Q: What does r2SCAN give for ZnTe (F-43m) with 6.25% of the Te atoms replaced by Br (1.1×10²¹ cm⁻³) (periodic impurity array (q = 0), undoped r2SCAN+rVV10 latt. params., w/o SOC) (remark: not checked against measurements; the band is ill-defined at some k-points)?
A: The spectral weight retained by the unfolded band at E_F is 62 %, the Br-derived fraction of the band at the Fermi level E_F is 5.3 % and the fraction of the band on the replaced host atom prior to doping, at the Fermi surface is 2.9 %.

Q: What does r²SCAN on r²SCAN+rVV10 geometries give for MoS2 (2H polytype, P63/mmc) containing 7.7×10²⁰ N atoms per cm³ on 2.08% of its S lattice sites (periodically doped bulk layered solid, neutral dopants, cell held at the pristine r2SCAN+rVV10 size and shape, no spin-orbit interaction) (remark: not checked against measurements)?
A: The spectral weight retained by the unfolded band at E_F is 55 %, the N-derived fraction of the band at the Fermi level E_F is 11 % and the fraction of the band on the replaced host atom prior to doping, at the Fermi surface is 0.7 %.